Nb2IrPd2 (Immm) | r2SCAN meta-GGA | plasma energy 5.56 eV | root-mean-square Fermi velocity 4.76 ×10⁵ m/s | electrical resistivity times electron MFP 8.15 ×10⁻¹⁶ Ω m² | minimum plasma frequency 3.08 eV | ωp,max 7.09 eV | resistivity scaling figure of merit ρλ for the best axis 5.29 ×10⁻¹⁶ Ω m²
AuRhSnSe3 (Cmcm, orthorhombic) | r2SCAN meta-GGA | E_form -0.35 eV atom⁻¹
CaPd2Zn3 (Cmcm, orthorhombic) | r2SCAN meta-GGA | electric field gradient Vzz at Ca -2.53 ×10²¹ V/m² | EFG asymmetry (Ca) 0.19 | Ca quadrupolar coupling magnitude 2.50 MHz | highest Ca NQR frequency 0.534 MHz | electric field gradient Vzz at Pd -9.31 ×10²¹ V/m² | EFG asymmetry (Pd) 0.24
SrPdTl2 (Cmcm, orthorhombic) | r2SCAN meta-GGA | palladium 4d occupation number per atom 9.4 | occupied Pd 4d band center relative to the Fermi level -2.86 eV | thallium 6s occupation number per atom 1.5 | occupied Tl 6s band center relative to the Fermi level -6.56 eV | thallium 6p occupation number per atom 2.1 | occupied Tl 6p band center relative to the Fermi level -2.38 eV